First-principles data

Compound & Symmetry & Functional & Result \\
\hline
potassium thallium neptunium oxide (K3TlNp2O9) & P-3m1, No. 164 & DFT-r2SCAN & sizes of spin moments (with spin-orbit coupling, Np) 0.95 μB \\
Fe-Pt-Al compound FePt6Al & P4/mmm, No. 123 & DFT-r2SCAN & sizes of spin moments (with spin-orbit coupling, Fe) 3.61 μB \\